Calculated properties

* Pt3Ag7 in C2/m, biaxially strained by -0.75% in the (001) plane: PBEsol mean atomic volume 15.9 Å³/atom
* C3H5NTe2 in P-1, under 4 GPa: MACE-MPA-0+D3(BJ) (machine-learned potential) mean atomic volume 11.4 Å³/atom